Computed values

crystal & symmetry & system & functional & surface formation energy [J/m²] \\
\hline
CaTi4O8 & P-1, no. 2 & (0 1 -1)-oriented surface & r2SCAN+U+rVV10 & 0.9 \\
Hf5Sn3 & P63/mcm & (0001) surface & r²SCAN & 1.6 \\
Li4NH & I41/a, no. 88 & (1 1 2)-oriented surface & r²SCAN & 0.6 \\
La2SnO & Cmcm, no. 63 & (1 3 1)-oriented surface & r²SCAN & 0.8 \\